First-principles data

Formula & Case & Theory & Remark & Mean strontium–ligand distance [Å] & Shortest Sr bond length [Å] & CN_eff(Sr) & Maximum deviation of strontium from its ideal crystallographic position [Å] & Mean sodium–ligand distance [Å] & Shortest Na bond length [Å] \\
\hline
perovskite SrTiO3 with 1 Na for Sr and 1 Ta for Ti in 8 formula units & one quasi-random cell, stress-free, space group Cm & r²SCAN+rVV10 & not checked against measurements & 2.723 & 2.565 & 11.2 & 0.13 & 2.718 & 2.457 \\